Computed values

HSE06 predicts that Ga substituting for Al (12-fold site) in Y2PdCuAl4 (Amm2) (1 in 16) has a substitutional energy of -0.09 eV.

r²SCAN gives P incorporated on the N sublattice in Ba2IrAgN (#123) (1-in-6 replacement) a substitutional energy of 0.27 eV.

BEEF-vdW gives Mn incorporated on the Mo sublattice (8-fold site) in TaMo4 (#139) (1-in-20 replacement) (remark: doubtful: it includes the strain energy of another functional's geometry) a substitutional energy of 0.69 eV.

LDA gives Zr incorporated on the Hg sublattice in zinc-blende HgS (1-in-16 replacement) (remark: doubtful: it includes the strain energy of another functional's geometry) a substitutional energy of -1.55 eV.

GGA-PBEsol gives Pb substituting for Ta in Ta2NbIn2Se6 (C2) (1 in 6) a substitutional energy of 3.57 eV.

r²SCAN+D3(BJ) gives Re incorporated on the Cu sublattice in orthorhombic SrCuO2 (1-in-8 replacement) (remark: doubtful: it includes the strain energy of another functional's geometry) a substitutional energy of 0.38 eV.

GGA-PBEsol gives S incorporated on the Se sublattice (site 1 of 3) in La6BiSe5 (#12) (1-in-15 replacement) a substitutional energy of -0.38 eV.

PBEsol+D3(BJ) predicts that Pb substituting for P (3-fold site) in MgP2 (Cmce) (1 in 48) (remark: doubtful: it includes the strain energy of another functional's geometry) has a substitutional energy of 2.25 eV.

LDA predicts that Zn incorporated on the Si sublattice in ε-FeSi (1-in-16 replacement) (remark: doubtful: it includes the strain energy of another functional's geometry) has a substitutional energy of 2.81 eV.

GGA-PBEsol gives Mg incorporated on the W sublattice in beta-WSi2 (1-in-9 replacement) a substitutional energy of 2.38 eV.

HSE06 predicts that Si substituting for Al in CaScAu4Al2 (R-3m) (1 in 8) (remark: doubtful: it includes the strain energy of another functional's geometry) has a substitutional energy of 0.93 eV.

PET-OMAD-S (machine-learned potential) gives P incorporated on the Te sublattice in kotulskite (PdTe) (#194) (1-in-16 replacement) a substitutional energy of 0.45 eV.

PET-OMat-S (machine-learned potential) gives Sc incorporated on the Te sublattice in hexagonal GaTe (#194) (1-in-16 replacement) (remark: doubtful: it includes the strain energy of another functional's geometry) a substitutional energy of 1.72 eV.

r²SCAN+SOC predicts that Bi incorporated on the Al sublattice in Ta3AlC2 (#194) (1-in-8 replacement) (remark: doubtful: it includes the strain energy of another functional's geometry) has a substitutional energy of 2.91 eV.

r²SCAN predicts that As incorporated on the Ge sublattice in FeB-type ZrGe (1-in-16 replacement) has a substitutional energy of -0.12 eV.

r²SCAN predicts that Ga substituting for Si in Cu2FeSiS4 (Pmn21) (1 in 4) has a substitutional energy of 0.04 eV.